Simulation summary

We ran DFT-HSE06 on C12H10MnN2O6 (C2/c) and found that its calculated bandgap is 2.87 eV.
When Ca5Mg4 (C2/m) is calculated with DFT-r2SCAN, the unscreened Drude ħω_p is 4.07 eV, the minimum unscreened ħω_p over polarizations is 3.73 eV, the energy of the lowest plasmon mode is 9.43 eV, the plasmonic quality factor −ε1/ε2 at 633 nm is 1.5, the solar absorptance of an opaque sample is 24 % and the visible light transmittance of a 10 nm film is 50 %.
When Fr2NaCrH6 (P-3m1) is calculated with DFT-r2SCAN, the heat of formation is -0.26 eV per atom.
We ran DFT-r2SCAN on FePt6Cu (Fm-3m) and found that its V/N is 14.5 Å³/atom.